DFT results

At the DFT-r2SCAN level, defect zinc-blende Si₃P₄ shows a theoretical density of 2.63 g cm⁻³, a formation energy with respect to competing phases of 31 meV per atom and a crystal binding energy relative to isolated atoms of 4.08 eV/atom.

According to DFT-r2SCAN, BaCu₃Sb₂ (space group P-1, no. 2) (no spin) has a theoretical density of 7.02 g cm⁻³, a crystal binding energy relative to isolated atoms of 3.55 eV/atom and a density of states at the Fermi level of 0.292 per eV per atom.

According to r²SCAN+rVV10, the (102) surface of Cu2HgSnTe4 (space group I-4) has a specific surface energy of 0.46 J m⁻².

According to r²SCAN+rVV10, a neutral Cu vacancy in CuGaTeSe (space group I212121) (Cu-rich) has a defect formation enthalpy ΔHf of 0.10 eV.

According to DFT-r2SCAN, LaPd₆Si₄ (space group P-6m2, no. 187) has a calculated band gap Eg of 0.00 eV.

At the DFT-r2SCAN level, TiPd₂ (space group I4/mmm, no. 139) shows a theoretical density of 9.48 g cm⁻³, a formation energy with respect to competing phases of -6 meV per atom, a crystal binding energy relative to isolated atoms of 4.94 eV/atom and a density of states at the Fermi level of 0.65 per eV per atom.

At the DFT-r2SCAN level, Ti₃VN₂ (space group Cmcm, no. 63) shows a theoretical density of 5.22 g cm⁻³, a formation energy with respect to competing phases of 57 meV per atom, a crystal binding energy relative to isolated atoms of 6.06 eV/atom and a density of states at the Fermi level of 0.50 per eV per atom.

At the DFT-r2SCAN level, HfTa3Ga2 (space group Fmm2) shows a cell volume per atom of 17.3 Å^3/atom.

At the DFT-r2SCAN level, a Ca₂₃MnHf₄O₃₂(110) slab (space group Cmmm, no. 65) shows a specific surface energy of 0.83 J m⁻².

According to r²SCAN+rVV10, In₂Se₅ (space group C2/m, no. 12) has a bulk modulus B of 23 GPa.

According to DFT-r2SCAN, La₂Cu₇Al₃ (space group P2/m, no. 10) has a shear elastic modulus of 49 GPa and a Young's modulus of 127 GPa.

At the DFT-r2SCAN level, a Ba₃Ag₄Cd₄(100) slab (space group Immm, no. 71) shows a specific surface energy of 0.59 J m⁻².